First-principles data

[AM05] PdSi (palladium monosilicide) [#129] (remark: without LO-TO splitting): highest Γ-point phonon frequency = 359 cm-1
[DFT-r2SCAN] In3CsBr4 [#65] (remark: without LO-TO splitting): highest Γ-point phonon frequency = 99 cm-1